BeZnSn2As4 [#82], (100) face, slab thickness = 8.6 Å; HSE06; mean distance to the nearest neighbour: 2.414 Å; distance between the film's outermost nuclei: 8.487 Å; shortest distance between two atoms: 2.262 Å